Relaxed structures from a DFT study of monolayer boron phosphide on a polar monolayer of α-In2Se3-type Ga2S3; 2×2 on √3×√3 cells, rotated by 30°, the polar layer strained to fit

They can include metastable forms, forms that only their symmetry keeps from distorting, and reference structures, such as a clean host or a free molecule. Many lattices were held, and may come from another functional.

A free-standing sheet (2 Ga and 3 S atoms), relaxed in r2SCAN+rVV10:
5
Lattice="3.1987 -1.8468 0 3.1987 1.8468 0 0 0 20" pbc="T T F"
S 0 0 7.098
Ga 2.132 0 8.092
S 2.132 0 10.286
Ga 4.265 0 11.812
S 0 0 12.905

A free-standing sheet (2 Ga and 3 S atoms), relaxed in rev-vdW-DF2:
5
Lattice="3.21 -1.8533 0 3.21 1.8533 0 0 0 20" pbc="T T F"
S 0 0 7.064
Ga 2.14 0 8.082
S 2.14 0 10.297
Ga 4.28 0 11.823
S 0 0 12.938

A free-standing sheet (4 B, 6 Ga, 4 P and 9 S atoms), loosely relaxed in rev-vdW-DF2:
23
Lattice="5.5599 -3.21 0 5.5599 3.21 0 0 0 24" pbc="T T F"
S 7.412 -2.138 7.301
S 5.562 1.07 7.301
S 9.265 1.068 7.301
Ga 0 0 8.317
Ga 3.707 0 8.315
Ga 7.413 0 8.32
S 0 0 10.533
S 3.707 0 10.53
S 7.413 0 10.538
Ga 5.561 -1.07 12.054
Ga 9.266 -1.069 12.054
Ga 7.413 2.139 12.054
S 3.709 -2.136 13.177
S 1.855 1.066 13.177
S 5.555 1.07 13.177
B 2.78 -1.606 16.706
P 6.485 -1.604 16.708
B 0 0 16.705
P 3.707 0 16.676
B 5.56 0 16.706
P 9.266 -0.002 16.708
B 2.779 1.605 16.706
P 6.489 1.606 16.708

A free-standing sheet (4 B, 6 Ga, 4 P and 9 S atoms), loosely relaxed in rev-vdW-DF2:
23
Lattice="5.5599 -3.21 0 5.5599 3.21 0 0 0 24" pbc="T T F"
S 1.854 -1.069 7.301
S 5.558 -1.07 7.301
S 3.707 2.138 7.301
Ga 7.412 -2.139 8.318
Ga 5.561 1.07 8.318
Ga 9.266 1.069 8.318
S 7.412 -2.138 10.533
S 5.563 1.07 10.533
S 9.265 1.068 10.533
Ga 0 0 12.056
Ga 3.707 0 12.053
Ga 7.413 0 12.06
S 1.854 -1.067 13.177
S 5.557 -1.071 13.177
S 3.709 2.137 13.177
B 2.779 -1.605 16.704
P 6.488 -1.606 16.703
B 0 0 16.704
P 3.707 0 16.694
B 5.56 -0.001 16.704
P 9.267 0.002 16.703
B 2.78 1.605 16.704
P 6.485 1.604 16.703

A free-standing sheet (4 B, 6 Ga, 4 P and 9 S atoms), relaxed in r2SCAN+rVV10:
23
Lattice="5.5403 -3.1987 0 5.5403 3.1987 0 0 0 24" pbc="T T F"
S 0 0 7.279
S 3.694 0 7.279
S 7.387 0 7.277
Ga 5.541 -1.066 8.273
Ga 9.233 -1.065 8.273
Ga 7.387 2.132 8.273
S 5.541 -1.066 10.467
S 9.233 -1.066 10.467
S 7.387 2.131 10.467
Ga 7.386 -2.13 11.99
Ga 5.543 1.066 11.99
Ga 9.232 1.064 11.99
S 0 0 13.084
S 3.694 0 13.08
S 7.387 0 13.094
B 2.771 -1.599 16.705
P 6.464 -1.599 16.687
B 0 0 16.705
P 3.694 0 16.748
B 5.539 0 16.705
P 9.234 0 16.687
B 2.77 1.598 16.705
P 6.464 1.599 16.687

A free-standing sheet (4 B, 6 Ga, 4 P and 9 S atoms), loosely relaxed in rev-vdW-DF2:
23
Lattice="5.5599 -3.21 0 5.5599 3.21 0 0 0 24" pbc="T T F"
S 1.854 -1.069 7.279
S 5.559 -1.07 7.279
S 3.707 2.139 7.279
Ga 0 0 8.394
Ga 3.707 0 8.395
Ga 7.413 0 8.393
S 7.412 -2.139 9.92
S 5.561 1.07 9.92
S 9.266 1.069 9.92
Ga 3.706 -2.14 12.135
Ga 1.853 1.07 12.135
Ga 5.56 1.07 12.135
S 1.854 -1.068 13.156
S 5.557 -1.07 13.156
S 3.708 2.138 13.156
B 2.78 -1.605 16.742
P 6.489 -1.606 16.746
B 0 0 16.741
P 3.707 0 16.716
B 5.56 0 16.742
P 9.267 0.002 16.746
B 2.78 1.605 16.742
P 6.484 1.604 16.746

A free-standing sheet (4 B, 6 Ga, 4 P and 9 S atoms), loosely relaxed in rev-vdW-DF2:
23
Lattice="5.5599 -3.21 0 5.5599 3.21 0 0 0 24" pbc="T T F"
S 7.412 -2.138 7.28
S 5.562 1.07 7.28
S 9.265 1.068 7.28
Ga 1.854 -1.069 8.395
Ga 5.559 -1.07 8.395
Ga 3.707 2.139 8.395
S 0 0 9.921
S 3.707 0 9.915
S 7.413 0 9.928
Ga 0 0 12.136
Ga 3.707 0 12.128
Ga 7.413 0 12.144
S 3.711 -2.134 13.156
S 1.856 1.063 13.156
S 5.552 1.071 13.156
B 2.78 -1.605 16.74
P 6.484 -1.604 16.743
B 0 0 16.74
P 3.707 0 16.717
B 5.56 0 16.74
P 9.267 -0.002 16.743
B 2.78 1.605 16.74
P 6.488 1.606 16.743

A free-standing sheet (4 B, 6 Ga, 4 P and 9 S atoms), relaxed in r2SCAN+rVV10:
23
Lattice="5.5403 -3.1987 0 5.5403 3.1987 0 0 0 24" pbc="T T F"
S 0 0 7.259
S 3.694 0 7.26
S 7.387 0 7.257
Ga 7.387 -2.132 8.352
Ga 5.541 1.066 8.352
Ga 9.233 1.066 8.352
S 5.542 -1.066 9.877
S 9.233 -1.065 9.877
S 7.386 2.131 9.877
Ga 5.543 -1.066 12.072
Ga 9.232 -1.064 12.072
Ga 7.386 2.13 12.072
S 0 0 13.064
S 3.694 0 13.058
S 7.387 0 13.075
B 2.77 -1.599 16.74
P 6.464 -1.599 16.726
B 0 0 16.739
B 5.539 0 16.74
P 9.234 0 16.726
B 2.771 1.599 16.74
P 6.464 1.599 16.726
P 3.694 0 16.777

A free-standing sheet (4 B, 6 Ga, 4 P and 9 S atoms), relaxed in rev-vdW-DF2:
23
Lattice="5.5599 -3.21 0 5.5599 3.21 0 0 0 24" pbc="T T F"
S 0 0 7.276
S 3.707 0 7.277
S 7.413 0 7.273
Ga 5.561 -1.07 8.291
Ga 9.265 -1.069 8.291
Ga 7.413 2.139 8.291
S 1.854 -1.07 10.508
S 5.56 -1.069 10.508
S 3.706 2.14 10.508
Ga 7.411 -2.136 12.029
Ga 5.564 1.07 12.029
Ga 9.264 1.067 12.029
S 0 0 13.149
S 3.707 0 13.144
S 7.413 0 13.161
B 2.781 -1.604 16.684
P 6.487 -1.605 16.664
B 0 0 16.683
P 3.707 0 16.72
B 5.559 0 16.684
P 9.266 0 16.664
B 2.78 1.604 16.684
P 6.486 1.605 16.664

A free-standing sheet (4 B, 6 Ga, 4 P and 9 S atoms), relaxed in rev-vdW-DF2:
23
Lattice="5.5599 -3.21 0 5.5599 3.21 0 0 0 24" pbc="T T F"
S 0 0 7.255
S 3.707 0 7.257
S 7.413 0 7.252
Ga 7.413 -2.139 8.37
Ga 5.561 1.07 8.37
Ga 9.266 1.069 8.37
S 5.563 -1.07 9.896
S 9.265 -1.068 9.896
S 7.412 2.137 9.896
Ga 5.564 -1.069 12.111
Ga 9.264 -1.067 12.111
Ga 7.412 2.136 12.111
S 0 0 13.128
S 3.707 0 13.122
S 7.413 0 13.142
B 2.78 -1.604 16.719
P 6.487 -1.605 16.701
B 0 0 16.717
B 5.559 0 16.719
P 9.266 0 16.701
B 2.78 1.604 16.719
P 6.487 1.605 16.701
P 3.707 0 16.755

A free-standing sheet (4 B, 6 Ga, 4 P and 9 S atoms), relaxed in optB86b-vdW:
23
Lattice="5.5626 -3.2116 0 5.5626 3.2116 0 0 0 24" pbc="T T F"
S 0 0 7.282
S 3.708 0 7.283
S 7.417 0 7.279
Ga 5.564 -1.07 8.295
Ga 9.27 -1.069 8.295
Ga 7.416 2.14 8.295
S 1.855 -1.071 10.51
S 5.563 -1.07 10.51
S 3.708 2.141 10.51
Ga 7.415 -2.137 12.028
Ga 5.567 1.07 12.028
Ga 9.269 1.067 12.028
S 0 0 13.146
S 3.708 0 13.14
S 7.417 0 13.158
B 2.782 -1.605 16.676
P 6.49 -1.606 16.656
B 0 0 16.675
P 3.708 0 16.714
B 5.562 0 16.676
P 9.271 0 16.656
B 2.782 1.605 16.676
P 6.49 1.605 16.656

A free-standing sheet (4 B, 6 Ga, 4 P and 9 S atoms), relaxed in optB86b-vdW:
23
Lattice="5.5626 -3.2116 0 5.5626 3.2116 0 0 0 24" pbc="T T F"
S 0 0 7.263
S 3.708 0 7.264
S 7.417 0 7.26
Ga 7.416 -2.14 8.375
Ga 5.564 1.07 8.375
Ga 9.27 1.07 8.375
S 5.565 -1.07 9.898
S 9.269 -1.068 9.898
S 7.416 2.138 9.898
Ga 5.567 -1.07 12.111
Ga 9.268 -1.067 12.111
Ga 7.415 2.137 12.111
S 0 0 13.126
S 3.708 0 13.119
S 7.417 0 13.14
B 2.782 -1.605 16.709
P 6.49 -1.606 16.691
B 0 0 16.708
P 3.708 0 16.748
B 5.562 0 16.709
P 9.271 0 16.691
B 2.782 1.605 16.709
P 6.49 1.606 16.691
